DFT results

When carbon dioxide (space group P6222) is calculated with GLLB-SC, the conduction-band effective mass is 1.41 m_e. We ran PBEsol+SOC on Bi1 Fe1 Ga2 O6 (space group R3) (remark: not the ground state) and found that its maximum atom-resolved spin moment is 3.938 Bohr magnetons and its largest magnitude of the atomic orbital moment μL is 0.025 Bohr magnetons.